* amorphous SiO2 with 4.1 OH/nm², AlCl3 adsorbed on a full inhibitor layer of (dimethylamino)trimethylsilane (bound by SiMe3(NMe2) + H* → SiC3H9* + C2H7N; 2.8 per nm²), 1.45 nm² surface unit cell: transition-state theory on ωB97M-V//r²SCAN+rVV10 (remark: not checked against measurements; one patch of a glass that a learned potential made; the slab has a lower form; with estimated vibrations) activation energy for molecular desorption from the Arrhenius equation at 250 °C 0.84 eV, log10 of the rate coefficient for molecular desorption in s⁻¹ at 150 °C 7.5, log10 of the rate coefficient for molecular desorption in s⁻¹ at 250 °C 9.5, log10 of the rate coefficient for molecular desorption in s⁻¹ at 350 °C 10.7